{"formula": "PbLiRbCl6", "sg": "#149", "case": "(11-20) surface plane, slab thickness = 13.2 Å", "xc": "r2SCAN", "ionisation energy [eV]": 6.81}